Simulation summary

gas-phase reaction Mg(iPr-amd)2 + HF → MgF(iPr-amd) + HiPr-amd, iPr-amd: N,N'-diisopropylacetamidinato by ωB97M-V//PBE0-D3(BJ) (remark: not checked against measurements) → reaction enthalpy at 298 K -9.7 kJ/mol, Gibbs free energy change of the reaction at 298 K and 1 bar -29 kJ/mol, Gibbs free energy change of the reaction at 500 K and 1 bar -43 kJ/mol, Gibbs free energy change of the reaction at 700 K and 1 bar -58 kJ/mol
gas-phase reaction PtF3 → PtF2 + F by a collision-limit estimate on PBE0-D3(BJ) with Lindemann falloff (remark: not checked against measurements; spin-orbit coupling is treated only roughly) → log10(k_max / s⁻¹) at 300 °C in 100 Pa N2, with k_max an upper bound on the rate constant -7.6
O interstitial defect in amorphous In2O3, -1 charge state, O coordinated to three In atoms at 2.04, 2.17 and 2.22 Å by r2SCAN (remark: a learned potential made the glass) → Bader charge of that O -1.14 e
additional ruthenium atom in the amorphous HfO2 matrix, q = 0, mean over supercells by r2SCAN (remark: a learned potential made the glass) → Bader charge of Ru in the initial-state minimum before the hop 0.27 e, total spin magnetic moment at the initial NEB endpoint 0 Bohr magnetons, dNN(Ru) in the initial state of migration 2.04 Å, distortion energy of the amorphous matrix in the initial state of migration 1.43 eV